Simulation summary

r2SCAN meta-GGA predicts that CsMg$_{5}$ZnAl$_{5}$Te$_{14}$ (#1) has a total magnetic moment per atom of 0.00 μB per atom.

DFT (PBEsol) predicts that Heusler Cu$_{2}$HfAl has a formation energy of -0.34 eV per atom.

r2SCAN meta-GGA gives a (111)-oriented Co$_{3}$Pt surface (#221) a workfunction of 5.01 eV.

r2SCAN meta-GGA predicts that SrMgZn$_{2}$O$_{4}$ (#31) has a maximum electromechanical coupling coefficient k_t² of 8.2 %, a highest longitudinal piezoelectric charge constant of 12.8 pC/N, a piezoelectric coefficient e$_{33}$ along the direction of its maximum of 1.08 C/m², a maximum e$_{31}$,f of 1.13 C/m², a g$_{33}$,max of 133.4 mV m/N and a (e$_{31}$,f²/ε)_max of 15.9 GPa.